DFT results

DFT-HSE06 gives Cs2MnF4 (I4/mmm) (remark: not the ground state) a bulk modulus of 32 GPa.
BEEF-vdW predicts that HgTa2O6 (P42/mnm) has a bulk modulus of 171 GPa.
PET-OMAD-S (machine-learned potential) predicts that Sn$_{4}$CuPd (No. 123) has a bulk modulus of 79 GPa.
PET-OMAD-S (machine-learned potential) predicts that MoZr$_{2}$Ge$_{2}$ (No. 127) (on the lattice of Ti2MoGe2) has a bulk modulus of 275 GPa.
SevenNet-l3i5 (machine-learned potential) gives Au$_{12}$WMg$_{3}$ (No. 123) a bulk modulus of 125 GPa.
DFT-PBEsol gives Sc$_{6}$SiTe$_{4}$S (No. 12) a bulk modulus of 72 GPa.
DFT-PBEsol predicts that Al$_{8}$Fe$_{4}$Hf (No. 139) (at 5 GPa) has a bulk modulus of 168 GPa.
DFT-PBEsol predicts that AlNi$_{4}$Y$_{2}$Ge$_{3}$ (No. 115) has a bulk modulus of 135 GPa.